r2SCAN-D4//ωB97X-D3(BJ) gives the gas-phase dissociative electron attachment e⁻ + PtI4 → PtI3 + I⁻ (remark: not checked against measurements) a thermochemical threshold energy at 0 K of -1.64 eV.